{"compound": "ZrRuFeSn", "space_group": "F-43m", "system": "+2.4% uniaxial strain along [110]", "method": "r2SCAN meta-GGA", "remark": "doubtful: the gap is so narrow that the bands may be crossed or inverted", "calculated band gap Eg [eV]": 0.10}